{"formula": "amorphous Se0.9Sb0.05Te0.05", "xc": "r2SCAN", "remark": "a learned potential made the glass", "static dielectric constant ε_0": 11.123}
{"formula": "amorphous Zr0.75Hf0.19Al0.06O1.97", "xc": "r2SCAN", "remark": "a learned potential made the glass", "static dielectric constant ε_0": 23.934}
{"formula": "amorphous InZnSnOx (In:Zn:Sn = 87:7:6)", "xc": "r2SCAN", "remark": "a learned potential made the glass", "static dielectric constant ε_0": 15.109}
{"formula": "amorphous Hf0.75Si0.09Zr0.09Ta0.07O2.04", "xc": "r2SCAN", "remark": "a learned potential made the glass", "static dielectric constant ε_0": 18.422}
{"formula": "amorphous silicon-nitrogen-hydrogen (44 at.% Si, 23 at.% N and 33 at.% H, ρ = 2.154 g/cm³)", "xc": "r2SCAN", "remark": "a learned potential made the glass", "static dielectric constant ε_0": 9.049}
{"formula": "amorphous Ti0.38Nb0.22Pb0.22La0.18O1.8", "xc": "r2SCAN", "remark": "a learned potential made the glass", "static dielectric constant ε_0": 25.190}
{"formula": "amorphous Zn0.73W0.14Ga0.13O1.34", "xc": "r2SCAN", "remark": "a learned potential made the glass", "static dielectric constant ε_0": 15.668}
{"formula": "amorphous Al92Si8 oxide", "xc": "r2SCAN", "remark": "a learned potential made the glass", "static dielectric constant ε_0": 8.867}
{"formula": "amorphous Zr0.7La0.16Si0.14O1.92", "xc": "r2SCAN", "remark": "a learned potential made the glass", "static dielectric constant ε_0": 20.831}
{"formula": "amorphous aluminum hafnium oxynitride (Hf/(Al+Hf) = 0.25, N/(N+O) = 0.12)", "xc": "r2SCAN", "remark": "a learned potential made the glass", "static dielectric constant ε_0": 11.019}
{"formula": "amorphous Se0.58As0.42", "xc": "r2SCAN", "remark": "a learned potential made the glass", "static dielectric constant ε_0": 10.593}
{"formula": "amorphous Se0.57Ge0.27S0.16", "xc": "r2SCAN", "remark": "a learned potential made the glass", "static dielectric constant ε_0": 6.998}